Computed values

At the r2SCAN+rVV10 level, pyrochlore Ca<sub>2</sub>Ta<sub>2</sub>O<sub>7</sub>(110)/monoclinic InTaO<sub>4</sub>(110) shows a work of interfacial separation of 1.33 J/m², a shortest film–substrate distance of 1.99 Å and an interface dipole of -0.599 eV.
According to r2SCAN+rVV10 with HSE06 band edges, the trigonal BaMg<sub>2</sub>Sb<sub>2</sub>(0001)/rhombohedral YOF(0001) interface has a valence-band offset (film minus the substrate) of 4.30 eV and a conduction-band offset (film minus the substrate) of -1.20 eV.
At the r2SCAN+rVV10 level, trigonal PtSe<sub>2</sub>(0001)/1T-PdTe<sub>2</sub>(0001) shows a work of interfacial separation of 0.330 J/m², a shortest film–substrate distance of 3.35 Å and a junction contact potential of 0.109 eV.
At the r2SCAN+rVV10 with HSE06 band edges level, tetragonal SrTiN<sub>2</sub>(001) with a δ-Ni<sub>2</sub>Si(001) overlayer (remark: this method failed a lab check: a barrier's change between two metals on one substrate) shows a φ<sub>Bn</sub> of 0.164 eV and a φ<sub>Bp</sub> of 1.75 eV.
According to r2SCAN+rVV10, Fm-3m Al(100) on I4/mmm Hf3Te2(001) has a work of interfacial separation of 0.436 J/m², a shortest film–substrate distance of 3.12 Å and a junction contact potential of 0.227 eV.
At the r2SCAN+rVV10 with HSE06 band edges level, Im-3m Cs(110) on R-3m KLaO2(10-14) (remark: this method failed a lab check: a barrier's change between two metals on one substrate) shows a φ<sub>Bn</sub> of 1.69 eV and a φ<sub>Bp</sub> of 3.44 eV.
At the r2SCAN+rVV10 level, α-Ga(100)/cubic KCl(100) (remark: this method failed a lab check: work of separation) shows a work of interfacial separation of 0.262 J/m².
At the r2SCAN+rVV10 with HSE06 band edges level, a HfS<sub>2</sub>/PtSTe heterobilayer (remark: unreliable, as it has next to no gap; this method failed a lab check: barrier for holes) shows a valence-band offset (bottom layer minus the top layer) of 1.74 eV.
At the r2SCAN level, HfCuGeAs (P4/nmm, tetragonal) shows a formation enthalpy of -0.56 eV per atom.
According to r2SCAN+rVV10 with HSE06 band edges, the triclinic HfZrO<sub>4</sub>(001) [baddeleyite (001)]/HfO<sub>2</sub>(010) [Pbca] interface has a valence-band offset (film minus the substrate) of 0.496 eV and a conduction-band offset (film minus the substrate) of -0.145 eV.
At the r2SCAN+rVV10 with HSE06 band edges level, the tetragonal Ca<sub>3</sub>BN<sub>3</sub>(110)/rhombohedral ZnSnF<sub>6</sub>(01-12) interface shows a valence-band offset (film minus the substrate) of 5.99 eV and a conduction-band offset (film minus the substrate) of 0.954 eV.
At the r2SCAN+rVV10 level, δ-Ni<sub>2</sub>Si(001)/trigonal PtSe<sub>2</sub>(0001) shows a work of interfacial separation of 1.23 J/m², a shortest film–substrate distance of 2.23 Å and a junction contact potential of -0.238 eV.
According to r2SCAN+rVV10 with HSE06 band edges, the half-Heusler LiAlGe(110)/rhombohedral NdAlO<sub>3</sub>(11-20) interface (remark: 4f levels left out) has a valence-band offset (film minus the substrate) of 4.49 eV and a conduction-band offset (film minus the substrate) of -0.860 eV.
According to HSE06 + spin-orbit coupling, an In<sub>0.875</sub>Al<sub>0.125</sub>As/In<sub>0.4375</sub>Ga<sub>0.5625</sub>As<sub>0.3125</sub>Sb<sub>0.6875</sub> heterostructure, pseudomorphic on InAs<sub>0.8125</sub>Sb<sub>0.1875</sub>(001) has a conduction-band offset (second layer minus the first layer) of 0.316 eV, a valence-band offset (first layer minus the second layer) of -0.445 eV, a calculated band gap of the first layer of 0.342 eV and a calculated band gap of the second layer of 0.213 eV.
At the r2SCAN+rVV10 with HSE06 band edges level, cubic SnF<sub>3</sub>(100) with a cubic TiC(100) overlayer (remark: this method failed a lab check: a barrier's change between two metals on one substrate) shows a φ<sub>Bn</sub> of 2.14 eV and a φ<sub>Bp</sub> of 1.83 eV.
According to r2SCAN+rVV10, a film of Al<sub>3</sub>Sc(111) on Al<sub>2</sub>O<sub>3</sub>(0001) (corundum type) has an interlayer distance at the interface of 2.21 Å.
According to r2SCAN+rVV10 with HSE06 band edges, Ti(0001) on YF3(010) (β-YF3 structure) has a φ<sub>Bn</sub> of 3.05 eV.
At the r2SCAN+rVV10 with HSE06 band edges level, the 1L ZrSe<sub>3</sub>/Cr(110) interface (remark: the sheet didn't stay whole; this method failed a lab check: a barrier's change between two contacts, against spectra) shows a φ<sub>Bn</sub> of 0.153 eV and a φ<sub>Bp</sub> of 1.07 eV.
According to r2SCAN+rVV10, hexagonal Sc<sub>5</sub>Ge<sub>3</sub>(0001)/trigonal CaZn<sub>2</sub>P<sub>2</sub>(0001) (remark: this method failed a lab check: work of separation) has a work of interfacial separation of 1.87 J/m².
At the r2SCAN+rVV10 with HSE06 band edges level, the trigonal MgO<sub>2</sub>H<sub>2</sub>(0001)/monoclinic Ga<sub>4</sub>GeO<sub>8</sub>(201) interface, fit 2 shows a valence-band offset (film minus the substrate) of 1.03 eV and a conduction-band offset (film minus the substrate) of 3.32 eV.
According to r2SCAN+rVV10 with HSE06 band edges, the cubic SrTiO<sub>3</sub>(100)/cubic ZrOS(100) interface, fit 2 has a valence-band offset (film minus the substrate) of -1.84 eV and a conduction-band offset (film minus the substrate) of -1.98 eV.
According to r2SCAN+rVV10, P63/mmc NiAs(10-10) on Pnma YAlO3(100) has a shortest film–substrate distance of 2.93 Å and an interface dipole of -0.495 eV.
According to r2SCAN, SrGe on Si(110) has an interface energy E<sub>int</sub> of 0.636 J/m².
According to r2SCAN+rVV10 with HSE06 band edges, MoTe2 on ZrSSe (remark: unreliable, as it has next to no gap) has a conduction-band offset (top layer minus the bottom layer) of 1.09 eV.
According to r2SCAN+rVV10, I-42d ZnSnSb2(100) on Fm-3m CaSe(100) has a work of interfacial separation of 0.192 J/m², a shortest film–substrate distance of 3.41 Å and an interface dipole of 0.266 eV.
According to r2SCAN+rVV10, orthorhombic NiSi(001)/cubic HfRu(100) has a work of interfacial separation of 4.40 J/m², a shortest film–substrate distance of 2.32 Å and a junction contact potential of 0.591 eV.
At the r2SCAN+rVV10 level, hexagonal Ru(0001)/cubic SrPd<sub>2</sub>(100), fit 3 shows a work of interfacial separation of 2.85 J/m², a shortest film–substrate distance of 2.47 Å and a junction contact potential of 1.31 eV.
At the r2SCAN+rVV10 level, rhombohedral Y<sub>2</sub>C(0001)/monoclinic NbTe<sub>2</sub>(20-1) shows a work of interfacial separation of 2.57 J/m², a shortest film–substrate distance of 3.05 Å and a junction contact potential of -1.20 eV.
According to r2SCAN+rVV10 with HSE06 band edges, the α-BiNbO<sub>4</sub>(110)/cubic BAs(110) interface has a valence-band offset (film minus the substrate) of -3.50 eV and a conduction-band offset (film minus the substrate) of -1.11 eV.
At the r2SCAN+rVV10 level, the 1L WSe<sub>2</sub>/NbS<sub>2</sub> interface shows an ideal work of separation (unrelaxed) of 0.379 J/m², an equilibrium interlayer distance d<sub>eq</sub> of 3.17 Å, a WF of the contact of 6.29 eV and a sheet-induced vacuum level shift of -0.891 eV.
At the r2SCAN+rVV10 level, CrB-type TaB(001)/rhombohedral Ca<sub>2</sub>PI(0001) shows a shortest film–substrate distance of 2.83 Å and an interface dipole of 0.234 eV.
According to r2SCAN+rVV10, the CuI bilayer (remark: this method failed a lab check: normal stiffness) has an interfacial normal stiffness of 44.9 GPa/nm.